Relaxed structures from a DFT study of Hf on La's site next to N on O's site in La2O3 (P-3m1)

They can include metastable forms and reference structures, such as a clean host or a free molecule. Learned potentials proposed many of the starting structures, and made any amorphous part.

A periodic cell (HfLa47NO71, charge +3, net moment 1 μB), relaxed in HSE06:
120
Lattice="0 13.5758 0 11.757 -6.7879 0 0 -6.7879 -12.2783" pbc="T T T"
O 0.043 -4.414 -11.454
O 5.906 -7.914 -11.391
O 9.77 -7.885 -11.407
O 7.833 -4.526 -11.401
O 11.741 -4.497 -11.375
O 5.862 -1.166 -11.393
O 3.947 2.209 -11.38
O 7.851 2.237 -11.388
O 3.72 -4.591 -11.283
O 1.976 -1.123 -11.335
O 9.795 -1.107 -11.331
La 5.901 -5.626 -10.764
Hf 1.768 -5.325 -10.763
La 9.856 1.173 -10.755
La 7.851 -9.065 -10.745
La 11.715 -8.975 -10.747
La 9.788 -5.635 -10.748
La 3.927 -2.292 -10.729
La 7.839 -2.261 -10.733
La 5.911 1.085 -10.745
La 1.95 1.161 -10.734
La 11.693 -2.276 -10.643
La 4.055 4.41 -10.639
N 3.047 -6.935 -9.903
O 0.38 7.021 -9.705
O 1.848 -3.726 -9.43
O 1.95 3.533 -9.352
O 9.826 -10.188 -9.262
O 9.839 -3.329 -9.274
O 4.177 -6.861 -9.169
O 7.809 -6.776 -9.169
O 11.742 -6.746 -9.203
O 5.84 -3.47 -9.241
O 7.794 -0.055 -9.163
O 5.879 3.405 -9.243
O 3.939 0.007 -9.14
La 9.823 -7.901 -7.708
La 7.76 -4.574 -7.668
La 3.91 -4.547 -7.674
La 11.696 -4.507 -7.696
La 9.63 -1.192 -7.656
La 5.828 -1.108 -7.696
La 1.96 -1.009 -7.692
La 7.897 2.231 -7.691
La 3.98 2.256 -7.671
La 1.946 5.597 -7.666
La 0.045 9.05 -7.713
La 5.991 5.604 -7.628
O 0.058 -2.27 -7.118
O 3.845 -2.306 -7.11
O 11.697 -2.191 -7.115
O 9.869 1.068 -7.122
O 1.949 1.217 -7.087
O 3.944 4.543 -7.058
O 5.833 -5.695 -7
O 9.761 -5.625 -7.046
O 7.754 -2.307 -7.007
O 5.922 1.154 -7.019
O 7.907 4.484 -7.019
O 1.979 7.848 -7.017
O 9.846 -7.897 -5.289
O 3.898 -4.537 -5.25
O 11.727 -4.485 -5.286
O 1.965 -1.069 -5.281
O 5.811 -1.114 -5.254
O 3.947 2.266 -5.264
O 0.021 9.05 -5.286
O 7.781 -4.535 -5.2
O 9.712 -1.152 -5.245
O 7.914 2.244 -5.236
O 1.947 5.566 -5.21
O 5.931 5.627 -5.217
La 0.012 -2.272 -4.652
La 5.84 -5.688 -4.555
La 9.768 -5.642 -4.589
La 3.89 -2.291 -4.637
La 7.748 -2.265 -4.552
La 11.684 -2.244 -4.593
La 9.856 1.11 -4.598
La 1.948 1.199 -4.627
La 5.923 1.161 -4.571
La 3.967 4.512 -4.576
La 7.91 4.523 -4.559
La 1.947 7.852 -4.587
O 11.733 0.004 -3.161
O 9.824 -3.418 -3.057
O 5.923 3.383 -3.081
O 3.907 6.739 -3.09
O 7.916 6.766 -3.057
O 1.941 10.271 -3.063
O 5.752 -3.325 -3.033
O 0.068 0.038 -3.031
O 7.767 -0.002 -3.04
O 3.807 0.054 -2.961
O 9.924 3.487 -3.043
O 1.96 3.193 -2.949
La 1.953 -1.109 -1.771
La 9.766 -1.112 -1.565
La -0.001 2.281 -1.579
La 7.815 2.263 -1.559
La 5.885 5.617 -1.551
La 7.851 -4.547 -1.543
La 5.831 -1.135 -1.511
La 3.816 2.185 -1.475
La 1.976 5.66 -1.526
La 9.837 5.667 -1.513
La 0.003 9.122 -1.526
La 3.916 9.086 -1.524
O 9.821 -5.645 -0.865
O 7.817 -2.279 -0.911
O 11.754 -2.206 -0.918
O 5.836 1.165 -0.859
O 9.808 1.164 -0.923
O 3.912 4.468 -0.862
O 7.87 4.53 -0.886
O 1.946 7.925 -0.9
O 5.876 7.901 -0.926
O 3.779 -2.215 -0.735
O 0.14 11.404 -0.712
O 1.866 0.933 -0.516

A periodic cell (HfLa47NO71), relaxed in HSE06:
120
Lattice="0 13.5758 0 11.757 -6.7879 0 0 -6.7879 -12.2783" pbc="T T T"
O 5.89 -7.927 -11.406
O 9.807 -7.926 -11.378
O 7.829 -4.535 -11.376
O 1.96 -1.116 -11.41
O 5.87 -1.138 -11.377
O 9.787 -1.138 -11.406
O -0.001 2.276 -11.379
O 3.921 2.276 -11.379
O 7.848 2.253 -11.376
Hf 1.96 -5.655 -11.275
O 0.217 -4.648 -11.274
O 3.703 -4.649 -11.274
O 1.96 5.909 -11.273
La 7.843 -9.057 -10.733
La 5.861 -5.683 -10.701
La 9.801 -5.656 -10.727
La 0.033 -2.262 -10.704
La 3.886 -2.262 -10.704
La 7.834 -2.269 -10.733
La 11.745 -2.237 -10.704
La 1.96 1.14 -10.729
La 5.876 1.131 -10.727
La 9.816 1.106 -10.701
La 3.933 4.551 -10.704
O 9.851 -10.216 -9.256
O 5.826 -3.429 -9.255
O 1.96 3.457 -9.262
O 7.812 -6.779 -9.225
O 9.826 -3.384 -9.233
O 0.005 -0.023 -9.232
O 3.915 -0.023 -9.232
O 7.865 0.009 -9.225
O 5.851 3.404 -9.232
O 4.102 -6.888 -9.123
O 1.96 -3.171 -9.132
O 11.576 -0.1 -9.124
La 1.96 5.683 -7.752
La 9.798 -7.924 -7.695
La 3.91 -4.533 -7.744
La 7.832 -4.534 -7.688
La 11.752 -4.515 -7.688
La 1.96 -1.151 -7.689
La 5.879 -1.136 -7.695
La 9.814 -1.119 -7.689
La 3.925 2.272 -7.688
La 7.845 2.254 -7.687
La 5.863 5.668 -7.689
La 0.011 9.043 -7.744
O 1.96 7.932 -7.086
O 11.732 -9.057 -7.023
O 9.798 -5.657 -7.048
O 5.884 -5.632 -7.015
O 3.945 -2.269 -7.023
O 7.824 -2.282 -7.05
O 5.879 1.13 -7.048
O 1.96 1.161 -7.042
O 9.793 1.157 -7.015
O 0.02 4.51 -7.024
O 3.9 4.51 -7.023
O 7.853 4.505 -7.05
O 9.778 -7.922 -5.267
O 3.913 -4.537 -5.263
O 5.899 -1.134 -5.267
O 1.96 5.69 -5.291
O 0.008 9.039 -5.263
O 7.837 -4.526 -5.241
O 11.755 -4.53 -5.237
O 1.96 -1.128 -5.226
O 9.794 -1.123 -5.231
O 3.922 2.257 -5.236
O 7.84 2.262 -5.241
O 5.882 5.665 -5.23
La 11.739 -9.059 -4.609
La 9.793 -5.67 -4.594
La 5.87 -5.647 -4.593
La 3.938 -2.271 -4.608
La 7.845 -2.268 -4.592
La 1.96 1.134 -4.61
La 5.884 1.117 -4.594
La 9.808 1.142 -4.593
La 0.022 4.541 -4.609
La 3.897 4.541 -4.609
La 7.833 4.521 -4.592
La 1.96 7.928 -4.608
O 11.698 -6.811 -3.099
O 5.853 -3.381 -3.065
O 9.791 -3.402 -3.061
O 3.978 -0.023 -3.097
O 5.886 3.385 -3.059
O 9.824 3.408 -3.066
O 1.959 3.463 -3.119
O 0.015 6.768 -3.05
O 1.96 10.173 -3.067
O 7.802 0.008 -3.039
O 3.905 6.767 -3.049
O 7.875 6.796 -3.04
La 11.741 -4.516 -1.62
La 1.96 -1.145 -1.627
La 3.936 2.271 -1.621
La 1.96 5.654 -1.55
La 7.85 -4.535 -1.537
La 5.87 -1.125 -1.548
La 9.805 -1.138 -1.54
La 7.827 2.253 -1.537
La 5.872 5.649 -1.54
La 9.807 5.664 -1.548
La 0.005 9.06 -1.538
La 3.915 9.06 -1.538
N 1.96 1.134 -0.95
O 7.841 -2.268 -0.892
O 11.752 -2.303 -0.857
O 3.877 -2.245 -0.857
O 9.799 1.13 -0.891
O 3.925 4.484 -0.857
O 7.836 4.52 -0.892
O 1.96 7.927 -0.885
O 5.878 7.917 -0.89
O 0.043 11.331 -0.857
O 9.834 -5.631 -0.849
O 5.843 1.157 -0.849

A periodic cell (HfLa47NO71, charge +3, net moment 1 μB), relaxed in DD-r2SCAN (22.5% exact exchange):
120
Lattice="0 13.59 0 11.7693 -6.795 0 0 -6.795 -12.2225" pbc="T T T"
O 0.053 -4.422 -11.389
O 5.914 -7.922 -11.334
O 9.787 -7.893 -11.348
O 7.843 -4.531 -11.343
O 11.76 -4.494 -11.307
O 5.874 -1.167 -11.335
O 1.981 -1.125 -11.273
O 9.817 -1.109 -11.267
O 3.959 2.216 -11.32
O 7.867 2.243 -11.329
O 3.725 -4.598 -11.22
La 7.864 -9.071 -10.687
La 11.732 -8.984 -10.687
La 5.913 -5.635 -10.705
La 9.803 -5.64 -10.687
Hf 1.777 -5.325 -10.712
La 3.935 -2.289 -10.667
La 7.851 -2.265 -10.675
La 5.924 1.086 -10.686
La 1.96 1.161 -10.673
La 9.865 1.174 -10.691
La 11.719 -2.272 -10.587
La 4.064 4.418 -10.587
N 3.061 -6.923 -9.862
O 0.396 7.033 -9.642
O 1.86 -3.724 -9.38
O 1.968 3.54 -9.299
O 9.839 -10.196 -9.213
O 11.758 -6.756 -9.162
O 5.86 -3.463 -9.195
O 9.843 -3.34 -9.218
O 5.898 3.409 -9.19
O 4.185 -6.886 -9.113
O 7.824 -6.787 -9.133
O 3.947 0.004 -9.111
O 7.814 -0.046 -9.128
La 9.836 -7.911 -7.676
La 3.918 -4.556 -7.65
La 11.715 -4.51 -7.668
La 5.842 -1.114 -7.664
La 1.965 -1.02 -7.668
La 7.904 2.237 -7.658
La 0.048 9.056 -7.678
La 7.781 -4.572 -7.637
La 9.653 -1.19 -7.624
La 3.986 2.263 -7.644
La 1.956 5.613 -7.627
La 5.999 5.611 -7.589
O 0.062 -2.274 -7.088
O 3.855 -2.31 -7.086
O 11.72 -2.191 -7.087
O 9.88 1.072 -7.087
O 1.956 1.211 -7.065
O 5.848 -5.7 -6.972
O 9.78 -5.633 -7.017
O 7.774 -2.304 -6.976
O 5.928 1.152 -6.993
O 3.953 4.548 -7.019
O 7.918 4.492 -6.982
O 1.988 7.863 -6.978
O 9.859 -7.907 -5.257
O 11.748 -4.487 -5.261
O 1.972 -1.074 -5.252
O 0.022 9.06 -5.252
O 3.912 -4.54 -5.223
O 7.8 -4.538 -5.172
O 9.735 -1.151 -5.211
O 5.826 -1.119 -5.225
O 7.918 2.249 -5.201
O 3.951 2.268 -5.241
O 1.954 5.581 -5.174
O 5.94 5.633 -5.175
La 9.788 -5.649 -4.561
La 0.017 -2.274 -4.625
La 3.902 -2.294 -4.612
La 11.708 -2.247 -4.562
La 9.864 1.116 -4.565
La 1.956 1.198 -4.609
La 1.957 7.874 -4.551
La 5.856 -5.689 -4.525
La 7.77 -2.268 -4.521
La 5.924 1.158 -4.543
La 3.969 4.514 -4.542
La 7.923 4.529 -4.528
O 11.755 0.011 -3.12
O 3.913 6.763 -3.059
O 1.95 10.267 -3.051
O 9.839 -3.422 -3.041
O 5.774 -3.337 -3.018
O 0.067 0.039 -3.021
O 7.786 0 -3.024
O 3.829 0.055 -2.959
O 5.906 3.376 -3.049
O 9.931 3.483 -3.026
O 7.93 6.775 -3.038
O 1.969 3.215 -2.946
La 1.964 -1.108 -1.765
La 9.785 -1.111 -1.56
La 0.004 2.282 -1.57
La 7.83 2.265 -1.554
La 7.864 -4.55 -1.54
La 5.844 -1.135 -1.509
La 3.837 2.197 -1.473
La 5.894 5.626 -1.546
La 1.979 5.668 -1.523
La 9.854 5.675 -1.506
La 0.01 9.126 -1.518
La 3.925 9.088 -1.521
O 9.839 -5.65 -0.858
O 7.83 -2.278 -0.91
O 5.847 1.165 -0.853
O 9.823 1.167 -0.915
O 3.919 4.476 -0.856
O 7.884 4.536 -0.886
O 0.001 4.58 -0.912
O 1.953 7.935 -0.888
O 5.89 7.91 -0.92
O 3.786 -2.213 -0.737
O 0.152 11.421 -0.709
O 1.874 0.935 -0.511

A periodic cell (HfLa47NO71), relaxed in DD-r2SCAN (22.5% exact exchange):
120
Lattice="0 13.59 0 11.7693 -6.795 0 0 -6.795 -12.2225" pbc="T T T"
O 5.893 -7.933 -11.347
O 9.818 -7.934 -11.321
O 7.836 -4.54 -11.32
O 11.767 -4.517 -11.322
O 1.962 -1.121 -11.349
O 5.874 -1.139 -11.321
O 9.8 -1.138 -11.347
O 3.925 2.278 -11.322
O 7.856 2.255 -11.32
Hf 1.962 -5.661 -11.201
O 0.22 -4.655 -11.21
O 3.703 -4.655 -11.21
O 1.961 5.918 -11.209
La 7.851 -9.066 -10.676
La 9.809 -5.662 -10.672
La 0.031 -2.268 -10.65
La 3.892 -2.268 -10.65
La 7.842 -2.271 -10.676
La 11.759 -2.239 -10.65
La 1.962 1.141 -10.671
La 5.883 1.133 -10.672
La 3.933 4.556 -10.65
La 5.865 -5.686 -10.648
La 9.827 1.109 -10.648
O 9.852 -10.222 -9.215
O 7.821 -6.789 -9.182
O 5.84 -3.427 -9.215
O 9.831 -3.385 -9.188
O 0.006 -0.021 -9.186
O 3.917 -0.021 -9.186
O 7.871 0.006 -9.182
O 5.861 3.41 -9.188
O 1.961 3.45 -9.219
O 4.083 -6.883 -9.083
O 1.961 -3.204 -9.089
O 11.609 -0.088 -9.083
La 9.808 -7.932 -7.666
La 3.906 -4.542 -7.718
La 7.838 -4.536 -7.66
La 11.765 -4.521 -7.66
La 1.962 -1.151 -7.657
La 5.884 -1.137 -7.666
La 9.821 -1.121 -7.657
La 3.928 2.274 -7.66
La 7.854 2.259 -7.66
La 1.962 5.694 -7.725
La 5.871 5.674 -7.657
La 0.017 9.048 -7.718
O 11.746 -9.067 -6.998
O 9.807 -5.663 -7.021
O 5.889 -5.639 -6.991
O 3.947 -2.273 -6.998
O 7.832 -2.282 -7.019
O 5.885 1.132 -7.021
O 1.962 1.159 -7.012
O 9.804 1.156 -6.991
O 0.018 4.515 -6.999
O 3.905 4.515 -6.999
O 7.86 4.513 -7.019
O 1.961 7.937 -7.043
O 1.961 5.691 -5.259
O 9.79 -7.929 -5.237
O 3.917 -4.542 -5.233
O 7.844 -4.53 -5.213
O 11.767 -4.535 -5.209
O 1.961 -1.131 -5.199
O 5.902 -1.134 -5.237
O 9.804 -1.124 -5.204
O 3.925 2.26 -5.209
O 7.848 2.265 -5.213
O 5.888 5.671 -5.204
O 0.006 9.048 -5.233
La 11.752 -9.07 -4.583
La 5.875 -5.652 -4.567
La 9.802 -5.674 -4.57
La 3.94 -2.275 -4.583
La 7.851 -2.268 -4.564
La 1.962 1.134 -4.581
La 5.89 1.121 -4.57
La 9.817 1.143 -4.567
La 0.02 4.545 -4.584
La 3.903 4.545 -4.584
La 7.841 4.527 -4.564
La 1.961 7.934 -4.578
O 11.719 -6.815 -3.08
O 3.973 -0.02 -3.08
O 1.961 3.456 -3.097
O 1.961 10.181 -3.054
O 5.861 -3.383 -3.048
O 9.799 -3.402 -3.049
O 7.813 0.007 -3.027
O 5.893 3.393 -3.049
O 9.831 3.412 -3.048
O 0.013 6.774 -3.034
O 3.91 6.774 -3.034
O 7.879 6.802 -3.027
La 11.758 -4.524 -1.613
La 1.962 -1.141 -1.619
La 3.934 2.271 -1.613
La 7.857 -4.537 -1.535
La 5.875 -1.126 -1.544
La 9.814 -1.139 -1.539
La 7.836 2.258 -1.535
La 1.962 5.658 -1.545
La 5.878 5.656 -1.539
La 9.818 5.669 -1.544
La 0.005 9.068 -1.536
La 3.918 9.068 -1.536
O 7.847 -2.269 -0.89
O 11.764 -2.308 -0.854
O 3.881 -2.247 -0.854
N 1.962 1.134 -0.929
O 9.809 1.131 -0.89
O 3.928 4.487 -0.854
O 7.845 4.526 -0.89
O 1.962 7.932 -0.883
O 5.883 7.926 -0.89
O 0.043 11.343 -0.854
O 9.845 -5.636 -0.849
O 5.848 1.159 -0.849

A periodic cell (HfLa47NO71, charge +3, net moment 1 μB), relaxed in r2SCAN:
120
Lattice="0 13.632 0 11.8057 -6.816 0 0 -6.816 -12.2535" pbc="T T T"
O 5.933 -7.946 -11.365
O 9.816 -7.918 -11.377
O 7.869 -4.546 -11.373
O 0.05 -4.436 -11.418
O 5.892 -1.17 -11.363
O 7.892 2.248 -11.359
O 11.797 -4.507 -11.338
O 1.989 -1.127 -11.301
O 9.847 -1.113 -11.296
O 3.971 2.224 -11.349
O 3.74 -4.614 -11.246
La 7.888 -9.1 -10.713
La 11.769 -9.013 -10.712
La 5.932 -5.653 -10.731
La 9.835 -5.658 -10.713
Hf 1.782 -5.344 -10.737
La 3.948 -2.299 -10.692
La 7.875 -2.273 -10.7
La 5.941 1.091 -10.712
La 1.966 1.167 -10.699
La 9.896 1.178 -10.716
La 11.757 -2.277 -10.613
La 4.071 4.436 -10.614
N 3.062 -6.939 -9.882
O 0.398 7.051 -9.668
O 1.863 -3.735 -9.405
O 1.973 3.549 -9.324
O 9.869 -10.228 -9.238
O 7.848 -6.809 -9.154
O 11.793 -6.775 -9.186
O 5.88 -3.476 -9.221
O 9.874 -3.351 -9.243
O 5.918 3.42 -9.214
O 4.202 -6.911 -9.131
O 3.961 0.006 -9.131
O 7.837 -0.047 -9.148
La 9.867 -7.935 -7.698
La 3.928 -4.573 -7.674
La 7.804 -4.587 -7.659
La 11.751 -4.523 -7.689
La 5.859 -1.116 -7.686
La 1.973 -1.022 -7.691
La 7.929 2.243 -7.679
La 4 2.27 -7.666
La 0.049 9.085 -7.698
La 9.682 -1.193 -7.646
La 1.961 5.63 -7.649
La 6.02 5.627 -7.611
O 0.063 -2.28 -7.107
O 3.867 -2.32 -7.106
O 11.755 -2.197 -7.103
O 9.912 1.076 -7.105
O 1.962 1.216 -7.084
O 5.866 -5.717 -6.988
O 9.81 -5.65 -7.034
O 7.796 -2.311 -6.993
O 5.948 1.156 -7.009
O 7.945 4.505 -6.999
O 3.965 4.562 -7.036
O 1.991 7.887 -6.992
O 9.891 -7.931 -5.27
O 11.784 -4.501 -5.273
O 1.98 -1.076 -5.268
O 3.963 2.275 -5.254
O 0.021 9.089 -5.265
O 3.923 -4.555 -5.237
O 7.823 -4.552 -5.184
O 9.763 -1.155 -5.225
O 5.842 -1.121 -5.238
O 7.945 2.255 -5.213
O 1.96 5.596 -5.187
O 5.96 5.651 -5.188
La 9.818 -5.665 -4.571
La 0.018 -2.28 -4.635
La 3.914 -2.303 -4.624
La 11.743 -2.253 -4.571
La 9.896 1.118 -4.574
La 1.962 1.202 -4.619
La 5.943 1.162 -4.553
La 3.983 4.528 -4.553
La 1.962 7.896 -4.559
La 5.873 -5.707 -4.535
La 7.792 -2.275 -4.532
La 7.949 4.543 -4.537
O 11.79 0.01 -3.134
O 5.927 3.387 -3.059
O 3.926 6.78 -3.068
O 1.956 10.3 -3.06
O 9.869 -3.432 -3.048
O 5.788 -3.347 -3.026
O 0.068 0.04 -3.028
O 7.809 -0.001 -3.03
O 3.84 0.058 -2.963
O 9.963 3.497 -3.032
O 7.957 6.795 -3.045
O 1.976 3.223 -2.95
La 1.97 -1.109 -1.769
La 9.814 -1.116 -1.565
La 0.005 2.289 -1.576
La 7.855 2.272 -1.56
La 5.912 5.643 -1.551
La 7.889 -4.565 -1.547
La 5.862 -1.138 -1.516
La 3.847 2.202 -1.479
La 1.987 5.685 -1.527
La 9.885 5.692 -1.512
La 3.937 9.119 -1.527
La 0.011 9.157 -1.525
O 9.87 -5.668 -0.86
O 7.853 -2.287 -0.913
O 5.866 1.169 -0.856
O 9.855 1.17 -0.919
O 3.932 4.488 -0.857
O 7.908 4.549 -0.888
O 0.002 4.596 -0.915
O 5.907 7.934 -0.924
O 1.959 7.959 -0.892
O 3.798 -2.22 -0.74
O 0.153 11.457 -0.711
O 1.879 0.939 -0.512

A periodic cell (HfLa47NO71), relaxed in r2SCAN:
120
Lattice="0 13.632 0 11.8057 -6.816 0 0 -6.816 -12.2535" pbc="T T T"
O 5.91 -7.957 -11.376
O 11.804 -4.531 -11.35
O 1.968 -1.126 -11.377
O 9.831 -1.141 -11.376
O 3.937 2.285 -11.35
O 9.848 -7.958 -11.35
O 7.861 -4.554 -11.349
O 5.893 -1.142 -11.35
O 7.88 2.262 -11.349
Hf 1.968 -5.679 -11.232
O 0.221 -4.67 -11.238
O 3.714 -4.67 -11.238
O 1.968 5.937 -11.237
La 7.874 -9.094 -10.701
La 5.884 -5.703 -10.674
La 9.84 -5.68 -10.697
La 0.03 -2.275 -10.676
La 3.905 -2.275 -10.676
La 7.867 -2.278 -10.701
La 11.796 -2.247 -10.676
La 1.968 1.144 -10.695
La 5.901 1.136 -10.697
La 9.857 1.113 -10.674
La 3.945 4.569 -10.676
O 9.884 -10.254 -9.24
O 7.844 -6.809 -9.206
O 5.857 -3.438 -9.24
O 9.862 -3.396 -9.213
O 0.006 -0.022 -9.21
O 3.93 -0.022 -9.211
O 7.897 0.007 -9.206
O 5.879 3.42 -9.213
O 1.968 3.462 -9.244
O 4.1 -6.906 -9.1
O 1.968 -3.209 -9.106
O 11.641 -0.09 -9.1
La 9.838 -7.957 -7.687
La 3.917 -4.556 -7.741
La 7.863 -4.551 -7.681
La 11.801 -4.535 -7.681
La 1.968 -1.155 -7.678
La 5.902 -1.141 -7.687
La 9.853 -1.124 -7.678
La 3.94 2.281 -7.681
La 7.878 2.265 -7.681
La 1.968 5.713 -7.748
La 5.888 5.692 -7.678
La 0.018 9.076 -7.741
O 1.968 7.962 -7.063
O 11.781 -9.096 -7.015
O 5.907 -5.655 -7.007
O 9.837 -5.68 -7.039
O 3.96 -2.28 -7.015
O 7.856 -2.29 -7.037
O 5.903 1.136 -7.039
O 1.968 1.163 -7.03
O 9.834 1.161 -7.007
O 0.019 4.529 -7.016
O 3.916 4.528 -7.016
O 7.885 4.526 -7.037
O 9.82 -7.953 -5.251
O 5.921 -1.137 -5.251
O 1.968 5.709 -5.273
O 3.928 -4.556 -5.247
O 7.869 -4.544 -5.226
O 11.803 -4.549 -5.222
O 1.968 -1.135 -5.211
O 9.835 -1.127 -5.216
O 3.937 2.267 -5.222
O 7.872 2.272 -5.226
O 5.906 5.689 -5.216
O 0.007 9.076 -5.247
La 11.788 -9.099 -4.593
La 5.893 -5.669 -4.577
La 9.832 -5.692 -4.579
La 3.953 -2.283 -4.593
La 7.876 -2.275 -4.574
La 1.968 1.137 -4.591
La 5.908 1.124 -4.579
La 9.848 1.147 -4.577
La 7.865 4.541 -4.574
La 0.021 4.559 -4.594
La 3.914 4.559 -4.594
La 1.968 7.959 -4.588
O 11.755 -6.837 -3.087
O 5.879 -3.393 -3.056
O 9.83 -3.413 -3.055
O 3.986 -0.021 -3.087
O 5.91 3.403 -3.055
O 9.862 3.423 -3.056
O 1.968 3.468 -3.106
O 1.968 10.213 -3.059
O 7.836 0.007 -3.034
O 0.014 6.795 -3.041
O 3.921 6.795 -3.041
O 7.905 6.823 -3.034
La 11.793 -4.537 -1.62
La 1.968 -1.146 -1.626
La 5.893 -1.129 -1.55
La 3.948 2.279 -1.62
La 1.968 5.676 -1.551
La 9.848 5.687 -1.55
La 7.881 -4.552 -1.541
La 9.845 -1.143 -1.545
La 7.86 2.264 -1.541
La 5.896 5.673 -1.545
La 0.005 9.096 -1.542
La 3.93 9.096 -1.542
O 9.875 -5.654 -0.851
O 3.893 -2.255 -0.857
O 7.871 -2.276 -0.893
O 11.8 -2.314 -0.857
N 1.968 1.138 -0.937
O 9.839 1.135 -0.893
O 5.866 1.162 -0.851
O 3.941 4.502 -0.857
O 7.87 4.54 -0.893
O 1.968 7.957 -0.884
O 5.902 7.951 -0.893
O 0.043 11.378 -0.857
